{"compound": "cubic calcium fluoride hydride (CaHF)", "space_group": "F-43m", "method": "r²SCAN", "dω/dP of the highest-frequency Γ-point mode [cm⁻¹ per GPa]": 15.92, "Grüneisen constant of the highest-wavenumber vibration at the Brillouin zone centre": 1.13, "pressure derivative of the highest Raman-active phonon frequency [cm⁻¹ per GPa]": 15.92, "min. mode Gruneisen parameter at Γ (wavenumbers over 50 cm⁻¹)": 1.13, "bulk modulus K under hydrostatic loading [GPa]": 66, "frequency of the highest optical mode at q = 0 neglecting LO–TO splitting [cm⁻¹]": 922}